compound; symmetry; theory; remark; ΔHf [eV atom⁻¹]
ordered Hf0.5Zr0.5O2; Cmmm, #65; GGA-PBE; doubtful: it includes the strain energy of another functional's geometry; -3.48